Calculated properties

α-Al₂O₃ (R-3c, rhombohedral), point defect Cuᵢ, charge +2, spin 1/2, about Ci symmetry, nucleus: Cu with 6 O at 1.93 to 2.06 Å and 2 Al at 2.25 Å, part of the defect and with the most spin; r2SCAN on HSE06 geometries (remark: transition-metal guests' couplings missed their lab check; much of the isotropic part may be the PAW potential's error; the orbital term is left out, and may be large); isotropic ⁶³Cu HFCC: -253 MHz
α-quartz SiO2 (P3221), interstitial Cu, charge 0, spin 1/2, about C2 symmetry, nucleus: Cu with 2 O at 2.15 to 2.16 Å and 1 Si at 2.33 Å, part of the defect and with the most spin; r2SCAN on HSE06 geometries (remark: transition-metal guests' couplings missed their lab check; this charge is never the stable one; much of the isotropic part may be the PAW potential's error; the orbital term is left out, and may be large); isotropic ⁶³Cu HFCC: 4087 MHz
zinc-blende Si₀.₅Ge₀.₅, point defect Cu_Si, an ordered alloy, charge 0, spin 1/2, about Cs symmetry, nucleus: Cu with 4 Ge at 2.33 to 2.39 Å, part of the defect, 2.39 Å from the atom with the most spin; HSE06 (remark: transition-metal guests' couplings missed their lab check; not the lowest state that a search found; not HSE06's ground state; probably depends on the cell's size; a mean over unlike nuclei or directions; sensitive to the k-mesh; much of the isotropic part may be the PAW potential's error; rough, as it's sensitive to the k-mesh; the orbital term is left out, and may be large); isotropic ⁶³Cu HFCC: -56.0 MHz
monoclinic ZrO2 (P21/c), Cu on Zr's site, charge +2, spin 3/2, about C1 symmetry, nucleus: Cu with 4 O at 1.80 to 1.84 Å, part of the defect, 1.84 Å from the atom with the most spin; DD-PBE0 on HSE06 geometries (remark: transition-metal guests' couplings missed their lab check; a lower, rearranged state exists; the ground state is unsure); isotropic ⁶³Cu HFCC: -32.0 MHz; dipolar ⁶³Cu hyperfine coupling A_dip (A∥ = A_iso + 2A_dip): 6.10 MHz
C (Fd-3m), Cu on C's site, charge 0, spin 3/2, about Td symmetry, nucleus: Cu with 4 C at 1.79 Å, part of the defect and with the most spin; DD-PBE0 on HSE06 geometries (remark: transition-metal guests' couplings missed their lab check; much of the isotropic part may be the PAW potential's error; the orbital term is left out, and may be large); isotropic ⁶³Cu HFCC: -144 MHz
wurtzite GaN, point defect Cu_Ga, charge +1, spin 3/2, about C3v symmetry, nucleus: Cu with 4 N at 1.96 Å, part of the defect and with the most spin; r2SCAN on HSE06 geometries (remark: transition-metal guests' couplings missed their lab check; much of the isotropic part may be the PAW potential's error; the orbital term is left out, and may be large); isotropic ⁶³Cu HFCC: -187 MHz
Si₂N₂O (Cmc2₁, orthorhombic), point defect Cu_Si, charge +1, spin 2, about C1 symmetry, nucleus: Cu with 1 O at 1.78 Å and 3 N at 1.85 to 1.97 Å, part of the defect and with the most spin; r2SCAN on HSE06 geometries (remark: transition-metal guests' couplings missed their lab check; much of the isotropic part may be the PAW potential's error; the orbital term is left out, and may be large); isotropic ⁶³Cu HFCC: -128 MHz
β-Ga₂O₃, point defect Cu_Ga, charge 0, spin 1, on the Ga site with 6 O at a mean 2.00 Å, about Cs symmetry, nucleus: Cu with 6 O at 1.94 to 2.05 Å, part of the defect and with the most spin; HSE06 (remark: transition-metal guests' couplings missed their lab check; much of the isotropic part may be the PAW potential's error; the orbital term is left out, and may be large); isotropic ⁶³Cu HFCC: -294 MHz
wurtzite ZnO, Hᵢ–Cu_Zn complex, charge +1, spin 1/2, about Cs symmetry, nucleus: Cu with 3 O at 1.84 to 1.90 Å and 1 H at 1.99 Å, part of the defect and with the most spin; PBEsol on HSE06 geometries (remark: transition-metal guests' couplings missed their lab check; much of the isotropic part may be the PAW potential's error; the orbital term is left out, and may be large); isotropic ⁶³Cu HFCC: -94.8 MHz
4H-SiC (P6₃mc, hexagonal), point defect Cu_Si, 4H polytype, charge +1, spin 1, on the hexagonal site of Si, about C1 symmetry, nucleus: Cu with 4 C at 2.00 to 2.02 Å, part of the defect, 2.01 Å from the atom with the most spin; HSE06 (remark: transition-metal guests' couplings missed their lab check; much of the isotropic part may be the PAW potential's error; the orbital term is left out, and may be large); isotropic ⁶³Cu HFCC: -147 MHz
ordered Hf₀.₅Zr₀.₅O₂ (Pc, monoclinic), point defect Cu_Hf, polar orthorhombic phase, Hf and Zr in alternate (001) planes, charge 0, spin 3/2, about C1 symmetry, nucleus: Cu with 6 O at 1.96 to 2.17 Å, part of the defect and with the most spin; r2SCAN on HSE06 geometries (remark: transition-metal guests' couplings missed their lab check; a lower, rearranged state exists; much of the isotropic part may be the PAW potential's error; the orbital term is left out, and may be large); isotropic ⁶³Cu HFCC: -178 MHz